Simulation summary

Within DFT (LDA), TiMoS2Se2 (space group P3m1) (+1.5% uniaxial strain along [11-20]) is found to have an energy relative to the unstrained cell of 2.037 meV/atom and a uniaxial stress, positive in tension of 2.275 GPa.

Within PET-OMat-S (machine-learned potential), CaCo₄O₈ (space group R-3m, no. 166) (ε = +2% along [0001], all other strain components zero) is found to have an energy relative to the unstrained cell of 1.531 meV/atom and a uniaxial stress, positive in tension of 2.075 GPa.

Si₃C₂Ge (space group Imm2, no. 44) was studied in DFT (LDA), where its density of states within about 0.2 eV of the Fermi level equals 0.131 states/eV per atom.

Within DFT-PBE, VTi₃O₈ (space group C222, no. 21) is found to have a density of 3.884 g/cm³, a mean distance to the nearest neighbour of 1.932 Å, a lattice constant a of 5.360 Å, a lattice constant b of 9.598 Å, a lattice constant c of 5.361 Å and a mean distance from the V site to its 6 nearest neighbours of 1.930 Å.

Within Stillinger-Weber (force field), CdZn5SeTe5 (space group P3m1) (+2.4% biaxial strain in the (11-20) plane) is found to have an energy relative to the unstrained cell of 8.615 meV/atom and a mean in-plane stress, positive in tension of 2.035 GPa.

Within DFT (LDA), HFeSe2 (space group Pnnm) (+3% biaxial strain in the (100) plane) is found to have a longest distance from Se to its first shell of neighbours of 1.702 Å and a strain normal to the (100) plane of -2.823 %.

In the lab, CsH (Fm-3m) shows a band gap of 4.4 eV (at zero pressure). Within GW (G0W0 from PBE), NaCl-type CsH is found to have a calculated band gap of 4.2 eV.

GaBN2 (space group P3m1) was studied in DFT-PBEsol, where its static dielectric constant equals 10.

MgSnH₃ (space group Cmcm, no. 63) was studied in DFT-PBEsol, where its formation energy equals 0.2 eV/atom.

Within DFT-PBE, CsGeI2Br (space group Pmmm) (+1.6% biaxial strain in the (001) plane) is found to have an energy relative to the unstrained cell of 2.270 meV/atom and a mean in-plane stress, positive in tension of 0.564 GPa.

Within MACE-MPA-0 (machine-learned potential), Pb₂SnZr₃O₉ (space group P4/mmm, no. 123) is found to have a formation energy of -2.5 eV/atom.

When unstrained GaAs0.5Sb0.5 (alloy, F-43m) is measured, the band gap is 0.81 eV. Within DFT (LDA), CuPt-ordered Ga₂AsSb (space group R3m, no. 160) (-2% axial strain in the [1-100] direction) is found to have a calculated band gap of 0.0 eV.